Calculated properties

Compound  Space group  System  Method  Remark  Result
ordered Mg0.5Hg0.25Zn0.25Se  I-42m, No. 121  -  r²SCAN+rVV10  -  theoretical density 5.09 g cm⁻³; E_compound − E_competing phases 29 meV per atom; E_coh 3.09 eV atom⁻¹
Mn2AgZn9  P4/mmm, No. 123  -  r2SCAN meta-GGA  -  elastic shear modulus 45 GPa; Young's modulus 118 GPa
calcium stannate (CaSnO3)  Pnma, No. 62  -  a fit to the RPA's screening (on r²SCAN's bands)  -  screening wavenumber 1.44 Å⁻¹
strontium lutetium oxide (SrLu2O4)  Pnma, No. 62  temperature: 300  Boltzmann equation in r²SCAN  -  average κL at room temperature (BTE, r2SCAN) 6.02 W m⁻¹ K⁻¹; κ_lat along the lowest-conductivity axis (T = 300 K, r²SCAN) 3.86 W m⁻¹ K⁻¹; κph anisotropy (most conductive over least conductive direction) at room temperature in r2SCAN 2.62; r2SCAN average phonon linewidth-to-frequency ratio at room temperature 2.2 %; proportion of κL due to wave-like phonon tunnelling at room temperature (Boltzmann equation, r2SCAN) 6.30 %
chalcopyrite copper gallium telluride  -  -  an optimally tuned hybrid (PBE-based)  -  short-range HFX fraction αSR (tuned) 27.6 %; spread of the Wannier function used for tuning 7.41 Å²
CeBi2O4Se  P4/mmm, No. 123  -  r²SCAN+rVV10  -  net magnetization 0.00 μ_B/atom
Na2PdP(310) slab  Cmcm, No. 63  -  r²SCAN+rVV10  -  surface formation energy 0.68 J/m2
potassium aluminum molybdate (KAlMo2O8)  P-3m1, No. 164  (0001) slab  r2SCAN meta-GGA  may be polar  surface formation energy 0.85 J/m2
CaLaMgTaO6  Pc, No. 7  -  MPB, on r²SCAN with the gap of HSE06  -  min. wavelength for anomalous dispersion (negative β2) in a waveguide 573 nm
Mn7PdN2  P4/mmm, No. 123  -  r²SCAN+DMFT at 600 K with no U on the anions and a fixed double counting  -  T_vis of a 10 nm metal film from DMFT 29 %; paramagnetic gap from the DMFT optics calculation 0.0 eV; optical spectral weight ratio SW_DMFT/SW_band (0.5 eV cutoff) 41 %; absorption coefficient at a wavelength of 5000 nm from dynamical mean-field theory 21.6 per μm; reflectance at a wavelength of 5000 nm from dynamical mean-field theory 79 %; solar absorptance αs of a planar surface (DMFT) 43.3 %
Cd2SnSe4  I-4, No. 82  -  PBEsol, with HSE06's band energies  -  percentage of hole resistivity due to acoustic phonon scattering (rounded to the nearest 5%) 5 %; hole transport relaxation time τh 27 fs; hole mobility parallel to the c axis of a uniaxial crystal 49 cm2/V·s; μh (best axis, full matrix elements) 76 cm2/V·s; abs(S) at nh = 10¹⁸ cm⁻³ (same model) 420 μV/K; hole density-of-states effective mass (HSE06 bands) 0.56 m0
YTi4N6  Cmcm, No. 63  -  r2SCAN meta-GGA  -  elastic shear modulus 159.2 GPa; Young's modulus 391 GPa
ZnSnSbP  Cc, No. 9  -  Boltzmann equation in r²SCAN  -  proportion of κL due to wave-like phonon tunnelling at room temperature (Boltzmann equation, r2SCAN) 0.48 %; lattice thermal conductivity anisotropy ratio κ_max/κ_min at room temperature (BTE, r2SCAN) 1.04; lattice thermal conductivity along the least conductive direction at room temperature (BTE, r2SCAN) 13.03 W m⁻¹ K⁻¹; ⟨Γ/ω⟩ (phonon BTE, r2SCAN, 300 K) 0.52 %; average κL (r2SCAN, 300 K) 13.3 W m⁻¹ K⁻¹
chalcopyrite silver indium sulfide  I-42d, No. 122  -  derived from AMSET without the carriers' screening of phonons (r²SCAN's bands fitted to HSE06's, with spin-orbit coupling), and from the phonons' Boltzmann equation (r²SCAN)  -  peak p-type ZT at 600 K with the lattice thermal conductivity scaled from 300 K 0.79
Na2ZnSi2O6  Fdd2, No. 43  -  HSE06 hybrid DFT  -  formation enthalpy -2.44 eV atom⁻¹
Mo6Fe11C5(001) slab  C2/m, No. 12  -  r2SCAN meta-GGA  -  E_vac − EF 4.15 eV